| compound | case | functional | remark | result |
|---|---|---|---|---|
| amorphous In-Ga mixed oxide with a molar In-to-Ga ratio of 1:5 | O atom (bonded to 1 In and 2 Ga at 1.81 to 2.12 Å), pristine structure from quench run 7 | r2SCAN meta-GGA | such values missed their lab check; a learned potential made the glass | nuclear quadrupole coupling constant C_Q of ¹⁷O 5.08 MHz; asymmetry parameter η of the electric field gradient tensor 0.77 |
| amorphous In-Zn oxide (In:Zn = 5:1) | O atom (bonded to 4 In; 3.15 Å from the defect) (the lower in coupling of 2 such) at an O vacancy (charge 0; the missing O was bonded to 3 In and 1 Zn; nearest metals In at 2.1 Å, Zn at 2.1 Å, In at 2.1 Å, In at 2.4 Å and In at 3.8 Å) | LAK on r2SCAN geometries | such values missed their lab check; a learned potential made the glass; it may ionize in a larger cell | nuclear quadrupole coupling constant C_Q of ¹⁷O -2.32 MHz |
| Ga$_2$O$_3$ in the amorphous state | O atom (bonded to 3 Ga; 3.65 Å from the defect) at an O vacancy holding one H (charge -1; as H on metal; the missing O was bonded to 3 Ga; nearest metals Ga at 1.6 Å, Ga at 1.9 Å, Ga at 2.1 Å, Ga at 3.2 Å and Ga at 3.4 Å) | HSE06 on r2SCAN geometries | such values missed their lab check; a learned potential made the glass; metals trap two of the electrons | nuclear quadrupole coupling constant C_Q of ¹⁷O 5.69 MHz |
| amorphous multicomponent oxide with In, Ga and Zn cations in a mole ratio of 3:2:1 | O atom (of a hydroxyl; neighbours Zn at 2.04 Å (which has 5 O), Zn at 2.15 Å (3 O), In at 2.51 Å (6 O); H at 0.993 Å; 0.99 Å from the defect) at interstitial H (charge -1; as a hydroxyl; nearest metals Zn at 2.2 Å, Zn at 2.4 Å, Zn at 2.5 Å, In at 3.0 Å and In at 3.1 Å) | HSE06 on r2SCAN geometries | such values missed their lab check; a learned potential made the glass; the structure isn't a minimum in HSE06; it may ionize in a larger cell; metals trap two of the electrons, and in HSE06 such forms are almost never as stable as charge +1 | nuclear quadrupole coupling constant C_Q of ¹⁷O -4.52 MHz; asymmetry parameter η of the electric field gradient tensor 0.51 |
| amorphous In-Ga mixed oxide with a molar In-to-Ga ratio of 2:1 | O atom (bonded to 2 In and 1 Ga; 3.09 Å from the defect) at interstitial H (charge -1; as H on metal; nearest metals In at 1.8 Å, In at 2.3 Å, Ga at 2.5 Å, In at 3.2 Å and Ga at 3.5 Å) | LAK on r2SCAN geometries | such values missed their lab check; a learned potential made the glass; usually not the lowest form at this charge | nuclear quadrupole coupling constant C_Q of ¹⁷O 4.47 MHz |
| amorphous In-Zn oxide (In:Zn = 1:1) | O atom (bonded to 1 In and 3 Zn; 3.65 Å from the defect) at interstitial H (charge -1; as H on metal; nearest metals Zn at 1.7 Å, Zn at 1.7 Å, Zn at 2.1 Å, In at 3.4 Å and Zn at 3.5 Å) | LAK on r2SCAN geometries | such values missed their lab check; a learned potential made the glass; usually not the lowest form at this charge; includes a lasting rearrangement of the glass | nuclear quadrupole coupling constant C_Q of ¹⁷O 1.55 MHz |
| low-density amorphous InGaZnO$_4$ (5.53 g/cm³) | O atom (bonded to 2 In, 1 Ga and 1 Zn; 3.09 Å from the defect) at an O vacancy with one H 2.7 Å away (charge -1; as H on metal; the missing O was bonded to 2 In and 1 Zn; the metals nearest to the vacant site are Zn at 1.7 Å, In at 1.7 Å, In at 2.3 Å, Zn at 3.2 Å and In at 3.3 Å) | LAK on r2SCAN geometries | such values missed their lab check; a learned potential made the glass; metals trap two of the electrons, and in HSE06 such forms are almost never as stable as charge +1 | nuclear quadrupole coupling constant C_Q of ¹⁷O -3.22 MHz |
| amorphous multicomponent oxide with In, Ga and Zn cations in a mole ratio of 10:1:1 | O atom (bonded to 1 In and 3 Zn; 3.29 Å from the defect) at an O vacancy holding one H (charge -1; as H on metal; the missing O was bonded to 3 In and 1 Zn; nearest metals In at 2.1 Å, In at 2.1 Å, Zn at 2.2 Å, In at 2.6 Å and Zn at 3.7 Å) | HSE06 on r2SCAN geometries | such values missed their lab check; a learned potential made the glass; it may ionize in a larger cell; metals trap two of the electrons, and in HSE06 such forms are almost never as stable as charge +1; the sign means little, as η is near 1 | nuclear quadrupole coupling constant C_Q of ¹⁷O -1.87 MHz |
| amorphous Ga-Zn oxide (Ga:Zn = 1:5) | O atom (bonded to 4 Zn; 3.42 Å from the defect) at interstitial H (charge +1; as a hydroxyl; nearest metals Zn at 2.3 Å, Zn at 2.4 Å, Zn at 2.4 Å, Ga at 2.6 Å and Zn at 3.1 Å) | HSE06 on r2SCAN geometries | such values missed their lab check; a learned potential made the glass; includes a lasting rearrangement of the glass | nuclear quadrupole coupling constant C_Q of ¹⁷O -1.75 MHz |
| amorphous Ga-Zn mixed oxide with a molar Ga-to-Zn ratio of 5:1 | O atom (bonded to 2 Ga and 1 Zn; 3.21 Å from the defect) at an O vacancy (charge +2; the missing O was bonded to 3 Ga; nearest metals Ga at 1.7 Å, Ga at 2.4 Å, Ga at 2.7 Å, Ga at 2.9 Å and Ga at 3.2 Å) | LAK on r2SCAN geometries | such values missed their lab check; a learned potential made the glass | nuclear quadrupole coupling constant C_Q of ¹⁷O 5.59 MHz |
| amorphous In-Zn mixed oxide with a molar In-to-Zn ratio of 2:1 | O atom (neighbours Zn at 1.98 Å (which has 4 O), Zn at 2.00 Å (4 O), Zn at 2.16 Å (4 O), In at 2.20 Å (5 O); 1.61 Å from the defect) at an O vacancy (charge +2; the missing O was bonded to 1 In and 3 Zn; nearest metals Zn at 1.8 Å, Zn at 2.0 Å, In at 2.7 Å, Zn at 2.7 Å and In at 3.3 Å) | HSE06 on r2SCAN geometries | such values missed their lab check; a learned potential made the glass | nuclear quadrupole coupling constant C_Q of ¹⁷O -2.02 MHz; asymmetry parameter η of the electric field gradient tensor 0.42 |
| In$_2$O$_3$ in the amorphous state | O atom (bonded to 4 In; 3.84 Å from the defect) at an O vacancy (charge +2; the missing O was bonded to 4 In; nearest metals In at 2.3 Å, In at 2.5 Å, In at 2.5 Å, In at 2.7 Å and In at 3.7 Å) | HSE06 on r2SCAN geometries | such values missed their lab check; a learned potential made the glass | nuclear quadrupole coupling constant C_Q of ¹⁷O 3.17 MHz |
| amorphous multicomponent oxide with In, Ga and Zn cations in a mole ratio of 1:4:1 | O atom (bonded to 1 In, 2 Ga and 1 Zn; 2.83 Å from the defect) at an O vacancy (charge +2; the missing O was bonded to 2 Ga and 1 Zn; nearest metals Ga at 2.1 Å, Ga at 2.4 Å, Ga at 2.8 Å, Ga at 3.0 Å and Zn at 3.2 Å) | HSE06 on r2SCAN geometries | such values missed their lab check; a learned potential made the glass | nuclear quadrupole coupling constant C_Q of ¹⁷O -2.85 MHz |
| amorphous multicomponent oxide with In, Ga and Zn cations in a mole ratio of 1:3:2 | O atom (bonded to 1 In and 2 Ga at 1.86 to 2.21 Å), pristine structure from quench run 8 | r2SCAN meta-GGA | such values missed their lab check; a learned potential made the glass | nuclear quadrupole coupling constant C_Q of ¹⁷O 3.82 MHz; asymmetry parameter η of the electric field gradient tensor 0.29 |
| amorphous In-Ga mixed oxide with a molar In-to-Ga ratio of 3:1 | O atom (bonded to 3 In; to 4 In without the defect; 2.73 Å from the defect) at an O vacancy holding one H (charge -1; as H on metal; the missing O was bonded to 4 In; nearest metals In at 1.7 Å, In at 2.3 Å, In at 2.4 Å, In at 2.7 Å and In at 3.2 Å) | r2SCAN meta-GGA | such values missed their lab check; a learned potential made the glass; it may ionize in a larger cell; metals trap two of the electrons, and in HSE06 such forms are almost never as stable as charge +1; the sign means little, as η is near 1 | nuclear quadrupole coupling constant C_Q of ¹⁷O -2.95 MHz; asymmetry parameter η of the electric field gradient tensor 0.95 |
| amorphous In-Zn mixed oxide with a molar In-to-Zn ratio of 1:2 | O atom (bonded to 1 In and 3 Zn at 1.96 to 2.18 Å), pristine structure from quench run 4 | r2SCAN meta-GGA | such values missed their lab check; a learned potential made the glass | nuclear quadrupole coupling constant C_Q of ¹⁷O -2.14 MHz; asymmetry parameter η of the electric field gradient tensor 0.56 |